Computed values

Compound & Symmetry & System & Functional & Shortest N-W distance [Å] & Distance of N from the nearest ideal W site [Å] \\
\hline
W & Im-3m, cubic & N at an interstitial site, ground-state configuration, N adjacent to 6 W & r²SCAN & 1.93 & 1.59 \\